{"compound": "RbVBr3", "space_group": "P63/mmc", "experiment": "ordered moment = 1.5 μB (hexagonal, for V, extrapolated to 0 K)", "method": "PBEsol+SOC", "remark": "not the ground state", "largest spin moment on one atom [μB]": 2.609, "largest orbital moment on one atom, in size [μB]": 0.008}